Computed values

[PBEsol ΔSCF on r2SCAN+rVV10 geometries] clean W(110) surface, C atom (bonded to 3 H and C; C-C 1.50 Å) of intact adsorbed acetone, surface concentration Γ = 0.88 nm⁻² (remark: not checked against measurements): core-level C 1s binding-energy shift (relative to C bonded to 3 H and C in gaseous acetone, after adding the adsorbate-free surface's work function) = -1.63 eV
[r2SCAN ΔSCF on r2SCAN+rVV10 geometries] clean Ru(0001) surface, C atom (bonded to 3 H and C; C-C 1.52 Å; one of 2 alike) of intact adsorbed AlEt3, surface concentration Γ = 0.99 nm⁻² (remark: not checked against measurements; partly dissociated, with a bond stretched by over 18%): core-level C 1s binding-energy shift (relative to C bonded to 3 H and C in gaseous AlEt3, after adding the adsorbate-free surface's work function) = -0.95 eV, initial-state part of the C 1s shift (relative to C bonded to 3 H and C in gaseous AlEt3, after adding the adsorbate-free surface's work function) = 1.66 eV, final-state (screening) part of the C 1s shift (relative to C bonded to 3 H and C in gaseous AlEt3, after adding the adsorbate-free surface's work function) = -2.61 eV
[r2SCAN ΔSCF on r2SCAN+rVV10 geometries] α-cristobalite SiO2(101) with 4.9 single silanols per nm², C atom (in C6H18HfN3; bonded to 3 H and C; one of 2 alike) of the adsorbed product of the step O-Hf(NEtMe)3* + NH3 → O-Hf(NH2)(NEtMe)2* + HNEtMe (earlier: Hf(NEtMe)4 binds at O-H and loses NEtMe as HNEtMe), coverage 0.61 per nm² (remark: not checked against measurements; the product may have lower forms): core-level C 1s binding-energy shift (relative to C bonded to 3 H and C in gaseous Hf(NEtMe)4) = -0.35 eV, initial-state part of the C 1s shift (relative to C bonded to 3 H and C in gaseous Hf(NEtMe)4) = 0.25 eV, final-state (screening) part of the C 1s shift (relative to C bonded to 3 H and C in gaseous Hf(NEtMe)4) = -0.60 eV
[RPBE ΔSCF on r2SCAN+rVV10 geometries] clean NiAl(110), C atom (bonded to 2 H, O and C; one of 4 alike) of intact adsorbed Si(OEt)4, surface concentration Γ = 1.08 nm⁻² (remark: not checked against measurements; partly dissociated, with a bond stretched by over 18%; the hole is probably overscreened in this small cell): core-level C 1s binding-energy shift (relative to C bonded to 2 H, O and C in gaseous Si(OEt)4, after adding the adsorbate-free surface's work function) = -0.51 eV
[PBEsol ΔSCF on r2SCAN+rVV10 geometries] amorphous Al2O3 with a surface OH density of 7.2 nm⁻², C atom (bonded to 3 H and Si; one of 3 alike) of intact adsorbed SiMe3F, surface concentration Γ = 0.90 nm⁻² (remark: not checked against measurements; one small patch, and a learned potential made the glass; the surface is metastable, as it has a lower form): core-level C 1s binding-energy shift (relative to C bonded to 3 H and Si in gaseous SiMe3F) = -0.27 eV
[HSE06 ΔSCF on r2SCAN+rVV10 geometries] hydroxylated (-111) face of monoclinic-phase HfO2 bearing 2.3 terminal and 2.3 bridging OH groups per square nanometer, C atom (in C6H15HfN2; bonded to H, N, C and Hf) of the adsorbed product of the step O-Hf(NEtMe)3* → O-Hf(NEtMe)(NMeCHMe)* + HNEtMe (earlier: Hf(NEtMe)4 binds at O-H and loses NEtMe as HNEtMe), surface concentration Γ = 0.76 nm⁻² (remark: not checked against measurements; the product may have lower forms): core-level C 1s binding-energy shift (relative to C bonded to 2 H, N and C in gaseous Hf(NEtMe)4) = -2.11 eV
[HSE06 ΔSCF on r2SCAN+rVV10 geometries] bare hexagonal La2O3(0001), C atom (in C2H6N; bonded to 3 H and N, and to La of the surface; C-N 1.45 Å, C-surface La 3.11 Å) of the adsorbed product of the step Hf(NMe2)4 → Hf(NMe2)3* + NMe2*, coverage 0.83 per nm² (remark: not checked against measurements; the product may have lower forms; a little less sure, as it converged slowly): core-level C 1s binding-energy shift (relative to C bonded to 3 H and N in gaseous Hf(NMe2)4) = -0.63 eV
[r2SCAN ΔSCF on r2SCAN+rVV10 geometries] clean TiN(100), C atom (in CHO2; bonded to H and 2 O) of reacted HCOOH (split into CHO2 (on Ti) and H (on N)), surface concentration Γ = 0.86 nm⁻² (remark: not checked against measurements; other products may be lower): core-level C 1s binding-energy shift (relative to C bonded to H and 2 O in gaseous HCOOH, after adding the adsorbate-free surface's work function) = -5.50 eV, initial-state part of the C 1s shift (relative to C bonded to H and 2 O in gaseous HCOOH, after adding the adsorbate-free surface's work function) = -0.73 eV, final-state (screening) part of the C 1s shift (relative to C bonded to H and 2 O in gaseous HCOOH, after adding the adsorbate-free surface's work function) = -4.77 eV
[PBEsol ΔSCF on r2SCAN+rVV10 geometries] clean Co(0001) surface, C atom (bonded to 3 H and N; one of 2 alike) of intact adsorbed SiMe3(NMe2), surface concentration Γ = 1.19 nm⁻² (remark: not checked against measurements): core-level C 1s binding-energy shift (relative to C bonded to 3 H and N in gaseous SiMe3(NMe2), after adding the adsorbate-free surface's work function) = -0.63 eV
[PBEsol ΔSCF on HSE06 geometries] nitrided 4H-SiC/SiO2 stack with (0001) and (000-1) interfaces, C atom (bonded to 1 C at 1.67 Å and 4 Si at 1.78 to 1.89 Å; 1.7 Å from the defect's centre; 1.7 Å into the 4H-SiC from the interface at the Si face (0001) of 4H-SiC) at a C dangling bond (backed by three Si, a C adatom over a second-layer C) (charge +1; at the interface at the Si face (0001) of 4H-SiC) in a stack (remark: atoms' shifts narrowly missed their lab check; one small model of the interface): core-level C 1s binding-energy shift (relative to the mean line inside the 4H-SiC without the defect) = 0.93 eV, initial-state part of the C 1s shift (relative to the mean line inside the 4H-SiC without the defect) = 0.90 eV, final-state (screening) part of the C 1s shift (relative to the mean line inside the 4H-SiC without the defect) = 0.03 eV
[RPBE ΔSCF on r2SCAN+rVV10 geometries] clean Mo(110) surface, C atom (bonded to 3 H and N; one of 6 alike) of intact adsorbed ZrCp(NMe2)3, surface concentration Γ = 0.89 nm⁻² (remark: not checked against measurements): core-level C 1s binding-energy shift (relative to C bonded to 3 H and N in gaseous ZrCp(NMe2)3, after adding the adsorbate-free surface's work function) = -0.55 eV
[PBEsol ΔSCF on r2SCAN geometries] 4H-SiC in P6_3mc, pair made of a phosphorus substitutional on silicon and a missing silicon atom, 4H polytype, charge -3, on the Si site with 4 C at 1.88 to 1.89 Å and the Si site with 4 C at 1.89 to 1.90 Å, atom: C with 1 P at 1.69 Å and 2 Si at 1.81 Å, 1.7 Å from the defect (remark: such values missed their lab check): core-level C 1s binding-energy shift (relative to the same site in the perfect crystal) = -2.00 eV, core-level C 1s binding-energy shift (relative to the mean over C's sites in the perfect crystal) = -2.03 eV
[PBEsol ΔSCF on r2SCAN+rVV10 geometries] (001)-oriented anatase TiO2 after surface hydroxylation (4.7 × 10¹⁴ terminal OH groups/cm²), C atom (in C6H15O3Ti; bonded to H, O and 2 C; one of 2 alike) of the adsorbed product of the step O-Ti(OiPr)3* + H2O → O-Ti(OH)(OiPr)2* + iPrOH (earlier: Ti(OiPr)4 binds at O-H and loses OiPr as iPrOH), surface concentration Γ = 0.78 nm⁻² (remark: not checked against measurements; the real surface's full reconstruction is left out; the product may have lower forms): core-level C 1s binding-energy shift (relative to C bonded to H, O and 2 C in gaseous Ti(OiPr)4) = -0.42 eV
[HSE06 ΔSCF on r2SCAN+rVV10 geometries] bare a-InGaZnO4 surface, C atom (in C5H5Mg; bonded to H, 2 C and Mg; one of 3 alike) of reacted MgCp2 (split into C5H5Mg (on O and Zn) and C5H5 (on In)), surface concentration Γ = 0.86 nm⁻² (remark: not checked against measurements; one small patch, and a learned potential made the glass; other products may be lower): core-level C 1s binding-energy shift (relative to C bonded to H, 2 C and Mg in gaseous MgCp2) = 0.17 eV
[PBEsol ΔSCF on r2SCAN+rVV10 geometries] pristine p(2×2)-reconstructed Si(100) with buckled dimers, C atom (bonded to H, O and 2 C) of intact adsorbed iPrOH, surface concentration Γ = 0.85 nm⁻² (remark: not checked against measurements; less sure, as electrons probably drifted into a level that the hole pulls down): core-level C 1s binding-energy shift (relative to C bonded to H, O and 2 C in gaseous iPrOH) = -0.02 eV
[PBEsol ΔSCF on r2SCAN+rVV10 geometries] non-crystalline Si3N4 functionalized with NH2 at 4.3 groups/nm² and NH at 4.3 groups/nm², C atom (in C9H10O2Ru; bonded to O and Ru, and to N of the surface) of reacted RuCpEt(CO)2 (inserted into a surface Si-N bond), surface concentration Γ = 0.86 nm⁻² (remark: not checked against measurements; one small patch, and a learned potential made the glass; the surface is metastable, as it has a lower form; other products may be lower): core-level C 1s binding-energy shift (relative to C bonded to O and Ru in gaseous RuCpEt(CO)2) = -2.24 eV
[PBEsol ΔSCF on r2SCAN+rVV10 geometries] bare β-Ga2O3(010), C atom (in C3H9Si; bonded to 3 H and Si; one of 3 alike) of the adsorbed product of the step SiMe3(NMe2) → SiMe3* + NMe2*, coverage 0.73 per nm² (remark: not checked against measurements; the surface is metastable, as it has a lower form; the product may have lower forms): core-level C 1s binding-energy shift (relative to C bonded to 3 H and Si in gaseous SiMe3(NMe2)) = 0.15 eV
[RPBE ΔSCF on r2SCAN+rVV10 geometries] Ir(111), with a quarter layer of O in fcc hollows (2×2), C atom (bonded to H, 2 C and Ru; one of 7 alike) of intact adsorbed Ru(EtCp)2, coverage 0.98 per nm² (remark: not checked against measurements; partly dissociated, with a bond stretched by over 18%; the hole is probably overscreened in this small cell): core-level C 1s binding-energy shift (relative to C bonded to H, 2 C and Ru in gaseous Ru(EtCp)2, 1.43, 1.43 and 2.18 Å from its heavy neighbours, after adding the adsorbate-free surface's work function) = 0.74 eV
[RPBE ΔSCF on r2SCAN+rVV10 geometries] bare NiSi(010), in the setting Pnma, whose b is the shortest axis, C atom (in C3H9Si; bonded to 3 H and Si; one of 3 alike) of reacted SiMe3Cl (split into C3H9Si (on Si) and Cl (on Si)), coverage 0.89 per nm² (remark: not checked against measurements; the thin slab distorts; the surface is metastable, as it has a lower form; other products may be lower): core-level C 1s binding-energy shift (relative to C bonded to 3 H and Si in gaseous SiMe3Cl, after adding the adsorbate-free surface's work function) = -1.91 eV
[PBEsol ΔSCF on r2SCAN+rVV10 geometries] clean Rh(111) surface, C atom (in C8H10O2Ru; bonded to 3 C and Ru; one of 2 alike) of the adsorbed product of the step Ru(dmbd)(CO)3 → Ru(dmbd)(CO)2* + CO* (dmbd = 2,3-dimethylbutadiene), surface concentration Γ = 1.01 nm⁻² (remark: not checked against measurements; the product may have lower forms; a charge-transfer final state, so the main line may lie higher): core-level C 1s binding-energy shift (relative to C bonded to 3 C and Ru in gaseous Ru(dmbd)(CO)3, after adding the adsorbate-free surface's work function) = -1.33 eV
[PBEsol ΔSCF on r2SCAN+rVV10 geometries] pristine p(2×2)-reconstructed Ge(100) with buckled dimers, C atom (bonded to 2 O and C) of intact adsorbed acetic acid, surface concentration Γ = 0.78 nm⁻² (remark: not checked against measurements; less sure, as electrons probably drifted into a level that the hole pulls down): core-level C 1s binding-energy shift (relative to C bonded to 2 O and C in gaseous AcOH) = -2.03 eV
[r2SCAN ΔSCF on r2SCAN+rVV10 geometries] clean Al(111) surface, C atom (in C6H18HfN3; bonded to 3 H and N; one of 6 alike) of the adsorbed product of the step Hf(NMe2)4 → Hf(NMe2)3* + NMe2*, surface concentration Γ = 0.91 nm⁻² (remark: not checked against measurements; the product may have lower forms; the hole is probably overscreened in this small cell; a charge-transfer final state, so the main line may lie higher): core-level C 1s binding-energy shift (relative to C bonded to 3 H and N in gaseous Hf(NMe2)4, after adding the adsorbate-free surface's work function) = -0.68 eV, final-state (screening) part of the C 1s shift (relative to C bonded to 3 H and N in gaseous Hf(NMe2)4, after adding the adsorbate-free surface's work function) = -1.48 eV
[PBEsol ΔSCF on r2SCAN+rVV10 geometries] bare Cu(111), C atom (bonded to 3 H and N; one of 2 alike) of intact adsorbed Me2NNH2, coverage 1.14 per nm² (remark: not checked against measurements; the hole is probably overscreened in this small cell): core-level C 1s binding-energy shift (relative to C bonded to 3 H and N in gaseous Me2NNH2, after adding the adsorbate-free surface's work function) = -0.31 eV
[PBEsol ΔSCF on r2SCAN+rVV10 geometries] clean GaN(10-10), C atom (in CH3; bonded to 3 H, and to Ga of the surface) of reacted InMe3 (split into CH3In (on Ga and N), CH3 (on N) and CH3 (on Ga)), surface concentration Γ = 1.01 nm⁻² (remark: not checked against measurements; other products may be lower): core-level C 1s binding-energy shift (relative to C bonded to 3 H and In in gaseous InMe3) = -1.10 eV
[r2SCAN ΔSCF on r2SCAN+rVV10 geometries] Si0.5Ge0.5(100)-(2×1), with one H on each dimer atom, C atom (in C3H7O; bonded to H, O and 2 C) of reacted acetone (turned into C3H7O (with H from the slab, on Si)), coverage 0.82 per nm² (remark: not checked against measurements; one random arrangement of the alloy; other products may be lower): core-level C 1s binding-energy shift (relative to C bonded to O and 2 C in gaseous acetone) = -2.78 eV, initial-state part of the C 1s shift (relative to C bonded to O and 2 C in gaseous acetone) = -0.56 eV, final-state (screening) part of the C 1s shift (relative to C bonded to O and 2 C in gaseous acetone) = -2.22 eV
[PBEsol ΔSCF on r2SCAN+rVV10 geometries] clean RuAl(110), C atom (in C6H15O3Si; bonded to 3 H and C; one of 3 alike) of reacted Si(OEt)4 (split into C6H15O3Si (on Al and Ru) and C2H5O (on Al and Ru)), surface concentration Γ = 1.00 nm⁻² (remark: not checked against measurements; other products may be lower): core-level C 1s binding-energy shift (relative to C bonded to 3 H and C in gaseous Si(OEt)4, after adding the adsorbate-free surface's work function) = -0.78 eV
[r2SCAN ΔSCF on r2SCAN+rVV10 geometries] AlN(0001) with 75% NH2 and 25% NH3 on the top-layer Al sites, C atom (in CHF2; bonded to H and 2 F, and to N of the surface) of reacted CF2 (turned into CHF2 (with H from the slab, on N)), surface concentration Γ = 1.00 nm⁻² (remark: not checked against measurements; the slab has an unscreened polarization field; other products may be lower): core-level C 1s binding-energy shift (relative to C bonded to 2 F in gaseous CF2) = -4.44 eV, initial-state part of the C 1s shift (relative to C bonded to 2 F in gaseous CF2) = -1.65 eV, final-state (screening) part of the C 1s shift (relative to C bonded to 2 F in gaseous CF2) = -2.79 eV
[PBEsol ΔSCF on r2SCAN+rVV10 geometries] clean C54-TiSi2(001) slab, C atom (bonded to H and 2 C; one of 4 alike) of intact adsorbed benzotriazole, surface concentration Γ = 0.64 nm⁻² (remark: not checked against measurements; the thin slab distorts; the surface is metastable, as it has a lower form): core-level C 1s binding-energy shift (relative to C bonded to H and 2 C in gaseous benzotriazole, 1.38 and 1.41 Å from its heavy neighbours, after adding the adsorbate-free surface's work function) = -1.90 eV